Simulation summary

1. Pb-doped β-Ga₂O₃ (C2/m, 8.33% of Ga sites substituted, 3.2×10²¹ cm⁻³), ordered neutral dopants, site CN = 6 (O neighbors), undoped-host lattice (r2SCAN), site sym. m, w/o SOC: HSE06 on r2SCAN geometries (remark: not checked against measurements) computed majority-channel Pb s gap-level centroid, E − E_VBM 2.68 eV, computed E_min − E_VBM of the majority-spin Pb s in-gap band 2.44 eV, computed majority-spin Pb s gap-level top, E − E_VBM 2.79 eV, electron filling of the spin-majority Pb s-derived gap level 100 %, on-site Pb contribution to the majority-channel Pb s state in the forbidden gap 41 %